Calculated properties

Formula, Symmetry, Method, Result
Ta₃V₂CN₄, P3m1, DFT (PBEsol), mean density of states in a window of roughly ±0.2 eV centred on E_F 0.354 states/eV per atom; shear modulus (VRH average) 231.4 GPa; polycrystalline Young's modulus (Hill) 565.6 GPa; single-crystal elastic constant C11 621.4 GPa; single-crystal elastic constant C12 200.7 GPa; single-crystal elastic constant C13 142.8 GPa
AgSn, I41/amd, DFT-LDA, mean density of states in a window of roughly ±0.2 eV centred on E_F 0.363 states/eV per atom; average v_F 10.24 10⁵ m/s
BaSr₃Zn₂, P4mm, r2SCAN+SOC, mean density of states in a window of roughly ±0.2 eV centred on E_F 0.825 states/eV per atom
TaWZr₂C₄, Pmm2, r2SCAN-L, mean density of states in a window of roughly ±0.2 eV centred on E_F 0.691 states/eV per atom